According to r2SCAN meta-GGA, a neutral vacancy on the Hg sublattice (VHg) in Hg₃SeS₂ (space group C2, #5) has a change in total cell magnetization due to one vacancy of 0.00 Bohr magnetons.
According to r2SCAN meta-GGA, a neutral vacancy on the Ag sublattice (VAg) in silver copper selenide AgCuSe₂ (space group C2/m, #12) has a change in total cell magnetization due to one vacancy of 0.00 Bohr magnetons.
At the r²SCAN+rVV10 level, a neutral vacancy on the Zn sublattice (VZn) in Mg₂Ag₅Zn₅ intermetallic (space group C2/m, #12) shows a change in total cell magnetization due to one vacancy of 0.00 Bohr magnetons.
At the r²SCAN+U level, a neutral vacancy on the W sublattice (VW) in double perovskite Ca₂MnWO₆ shows a change in total cell magnetization due to one vacancy of 0.00 Bohr magnetons.
At the r²SCAN+rVV10 level, a neutral Au vacancy in La3Au3Sb4 (space group I-43d) shows a change in total cell magnetization due to one vacancy of 0.00 Bohr magnetons.
At the r²SCAN+rVV10 level, a neutral vacancy on the Se sublattice (VSe) in ordered CdTe₀.₂₅Se₀.₇₅ (space group Pmm2, #25) shows a change in total cell magnetization due to one vacancy of 0.00 Bohr magnetons.
At the r2SCAN meta-GGA level, a neutral vacancy on the S sublattice (VS) in copper cadmium gallium sulfide CuCd₂GaS₄ (space group I-4, #82) shows a change in total cell magnetization due to one vacancy of 0.00 Bohr magnetons.
At the r2SCAN meta-GGA level, a neutral vacancy on the Fe sublattice (VFe) in Fe₃Ni₃Pt₂ intermetallic (space group Pmmm, #47) shows a change in total cell magnetization due to one vacancy of -3.06 Bohr magnetons.
According to r2SCAN meta-GGA, a neutral vacancy on the Hg sublattice (VHg) in mercury tin sulfide HgSnS₃ (space group C222₁, #20) has a change in total cell magnetization due to one vacancy of 0.00 Bohr magnetons.
At the r²SCAN+rVV10 level, a neutral vacancy on the Tl sublattice (VTl) in potassium thallium praseodymium telluride K₃TlPr₄Te₈ (space group R-3m, #166) (remark: 4f moments left out) shows a change in total cell magnetization due to one vacancy of 0.00 Bohr magnetons.
According to r²SCAN+rVV10, a neutral vacancy on the F sublattice (VF) in cubic perovskite CsHgF₃ (space group Pm-3m, #221) (remark: unsure) has a change in total cell magnetization due to one vacancy of 0.00 Bohr magnetons.
According to r2SCAN meta-GGA, a neutral vacancy on the Te sublattice (VTe) in copper nickel telluride CuNi₂Te₄ (space group Fd-3m, #227) has a change in total cell magnetization due to one vacancy of 0.00 Bohr magnetons.
At the r²SCAN+rVV10 level, a neutral vacancy on the Ga sublattice (VGa) in yttrium gallium sulfide Y₆GaS₅ (space group C2/m, #12) shows a change in total cell magnetization due to one vacancy of 0.00 Bohr magnetons.
At the r2SCAN meta-GGA level, a neutral vacancy on the Ag sublattice (VAg) in silver scandium selenide AgScSe₂ (space group P-3m1, #164) shows a change in total cell magnetization due to one vacancy of 0.00 Bohr magnetons.
According to HSE06 hybrid DFT, a neutral vacancy on the O sublattice (VO) in yttrium indium oxide Y₃InO₆ (space group R-3, #148) has a change in total cell magnetization due to one vacancy of 0.00 Bohr magnetons.
At the r2SCAN meta-GGA level, a neutral vacancy on the Zn sublattice (VZn) in Ba₃Pd₂Zn₃ intermetallic (space group Cmcm, #63) shows a change in total cell magnetization due to one vacancy of 0.48 Bohr magnetons.